{"compound": "bare TiN(100)", "system": "reaction Ru(cymene)(chd) → Ru(cymene)* + chd* (Ru(cymene)(chd) = (1,3-cyclohexadiene)(p-cymene)ruthenium) at a full inhibitor layer of aniline (bound by aniline → C6H6N* + ½ H2; 4.5 per nm²), 1.78 nm² cell, gas at 10 Pa", "method": "transition-state theory on r2SCAN+rVV10", "remark": "not checked against measurements; a surface atom is drawn up, over an unknown barrier; from a constrained structure, not a true saddle; with estimated vibrations", "log10 of the frequency factor for reaction of the adsorbed molecule in s⁻¹ at 250 °C": 12.6, "log10 of the rate constant from the adsorbed state in s⁻¹ at 250 °C": -45.6}
{"compound": "bare W(110)", "system": "tris(methylcyclopentadienyl)yttrium adsorbed on a full inhibitor layer of aniline (bound by aniline → C6H6N* + ½ H2; 2.7 per nm²), less one molecule per cell,, 1.48 nm² cell", "method": "rev-vdW-DF2//r2SCAN+rVV10", "remark": "not checked against measurements", "non-dissociative adsorption energy (negative if bound) [eV]": -1.32}
{"compound": "methylated amorphous SiO2 (a model of SiOCH), with 2.8 Si-CH3 and 1.4 OH per nm², carrying the product of O-H* + Mo(NMe2)4 → O-Mo(NMe2)3* + HNMe2", "system": "reaction Mo(NMe2)3* + H2 → MoH(NMe2)2* + HNMe2, 1.45 nm² cell", "method": "ωB97M-V//r2SCAN+rVV10", "remark": "not checked against measurements; a bond of the adsorbed molecule is much longer than in the gas; one patch of a glass that a learned potential made; the reference surface isn't in its lowest form; the reference surface relaxed to a lower form; the slab may have a lower form", "activation energy Ea referenced to the adsorbed state [eV]": 0.95}
{"compound": "Mo(110), with half a layer of O in threefold hollows (2×1)", "system": "reaction HfCp(NMe2)3 → C11H22HfN3* + H* (by C-H scission, on the surface's metal atoms; HfCp(NMe2)3 = (cyclopentadienyl)tris(dimethylamido)hafnium), 1.12 nm² cell, gas at 10 Pa", "method": "transition-state theory on r2SCAN+rVV10", "remark": "this method missed its lab check on sticking probabilities; a lower path may exist; crowded by its periodic images; other bonds change too; with estimated vibrations", "Ea(from adsorbed state, 250 °C) in the Arrhenius rate law [eV]": 0.60, "log10 of the frequency factor for reaction of the adsorbed molecule in s⁻¹ at 250 °C": 14.7, "log10 of the rate constant from the adsorbed state in s⁻¹ at 250 °C": 9.0}
{"compound": "amorphous HfO2 surface with an OH density of 6.7 nm⁻²", "system": "tetrakis(dimethylamido)hafnium adsorbed on a full inhibitor layer of octylphosphonic acid (bound by OctPO3H2 + OH* → PC8H17O3* + H* + H2O; 5.0 per nm²), lateral cell area: 1.19 nm²", "method": "r2SCAN+rVV10", "remark": "not checked against measurements; one patch of a glass that a learned potential made; the reference layer relaxed to a lower form", "non-dissociative adsorption energy (negative if bound) [eV]": -0.60}
{"compound": "bare Cu(111)", "system": "reaction [C4H9S]* + TiI4 → I* + [C4H9S]TiI3 at a full inhibitor layer of butanethiol (bound by BuSH → C4H9S* + ½ H2; 6.1 per nm²), 1.48 nm² cell, gas at 10 Pa", "method": "transition-state theory on rev-vdW-DF2//r2SCAN+rVV10", "remark": "not checked against measurements; a higher saddle may lie on the way; an inhibitor lifts off the surface, over an unknown barrier; from a constrained structure, not a true saddle; includes a rearrangement of the surface; the separated products may be too high; the top may be a constrained point on the way into the layer; with estimated vibrations", "log10 of the net rate per site in s⁻¹ at 250 °C, for this reaction in the absence of competing ones": -17.9, "log10 of the net rate per site in s⁻¹ at 400 °C, for this reaction in the absence of competing ones": -14.1, "log10 of the net rate per site in s⁻¹ at 550 °C, for this reaction in the absence of competing ones": -11.6}
{"compound": "clean Ru(0001)", "system": "reaction [C6H9]* + RuO4 → [C6H9]O2RuO2* at a full inhibitor layer of 1-hexyne (bound by BuCCH → C6H9* + ½ H2; 6.3 per nm²), less one molecule per cell,, lateral cell area: 1.57 nm²", "method": "optB88-vdW//r2SCAN+rVV10", "remark": "not checked against measurements; the top may be a constrained point on the way into the layer", "saddle-point energy relative to the isolated reactants [eV]": -0.63}